DFT results

harmonic transition-state theory on RPBE//rev-vdW-DF2 predicts that the reaction AlH(Cp)* → AlH* + (Cp)* on Al/Rh-terminated RhAl(110) (remark: an adsorbate's ring lies on the surface, and has nearly left its metal) has a log10(k_f/s⁻¹) at 200 °C of 11.4, a log10(k_f/s⁻¹) at 300 °C of 11.8 and a log10(k_f/s⁻¹) at 400 °C of 12.0.
r²SCAN predicts that a suspended (111)-oriented film, 0.43 nm in thickness, of OsAl (Pm3̄m, no. 221) (5 atomic planes, both outermost planes Al, [101̄] transport at 300 K) (remark: not checked against measurements; magnetic here, unlike the bulk, perhaps spuriously; functionals differ widely on its moments) has a conductance per unit width in the ballistic limit (Fermi energy shifted by -0.2 eV) of 3.55 G₀/nm, a conductance per unit width in the ballistic limit (Fermi energy shifted by -0.1 eV) of 4.19 G₀/nm, a conductance per unit width in the ballistic limit (Fermi energy shifted by +0.1 eV) of 5.82 G₀/nm and a conductance per unit width in the ballistic limit (Fermi energy shifted by +0.2 eV) of 5.26 G₀/nm.
DD-RSH-CAM + a hydrogenic model with r2SCAN's band mass gives tin-site gadolinium in alpha-SnO (remark: an unsure finite-size correction; the host's gap may be too wide; this method missed its lab check; 4f levels left out) a charge-state transition level (0/+1) referenced to the VBM of 0.55 eV.
r²SCAN predicts that GaAs (F-43m) with 6.25% of the As atoms replaced by Sn (1.4×10²¹ cm⁻³) (neutral dopants in a periodic supercell, undoped r2SCAN lattice parameters, without SOC) (remark: the same calculation in HSE06 missed its lab check) has a Burstein–Moss shift of the undoped host at the same hole concentration in the rigid-band approximation of 0.641 eV, a conductivity effective mass of the undoped host with the same number of holes in the rigid-band model of 0.435 m₀ and an unscreened ħω_p (undoped host, rigid bands, same hole concentration) of 2.09 eV.